Calculated properties

With spin-polarised G0W0 from r²SCAN, we obtain for KMg2FeAlSi3O12 (P1, triclinic) (start: r²SCAN) an energy of the lowest unoccupied d state above the CBM (G0W0 from r2SCAN) of 0.00 eV.
With spin-polarised G0W0 from r²SCAN, we obtain for FeSbO4 (Cmmm) (start: r²SCAN) an energy of the lowest unoccupied d state above the CBM (G0W0 from r2SCAN) of 0.00 eV.